Computed values

compound	case	theory	remark	average bond distance ⟨r⟩ to the surrounding host atoms for S in the second atomic plane [Å]	⟨d(S–host)⟩, layer 3, between dimer rows [Å]
clean Si(001)-2×1, with its top layer of P	neutral S atom on Si's site, 2.36 nm² cell	r2SCAN+rVV10	includes a rearrangement of the surface	2.21	2.31